{"formula": "a-InGaZnO (In:Ga:Zn = 2:1:3)", "case": "O atom (bonded to 2 In, 1 Ga and 1 Zn; 3.64 Å from the defect) at interstitial H (charge +1; as a hydroxyl; nearest metals Zn at 2.6 Å, Ga at 2.8 Å, In at 2.8 Å, In at 2.8 Å and Ga at 2.9 Å)", "xc": "HSE06 on r2SCAN geometries", "remark": "such values missed their lab check; a learned potential made the glass; includes a lasting rearrangement of the glass", "¹⁷O C_Q [MHz]": 4.29}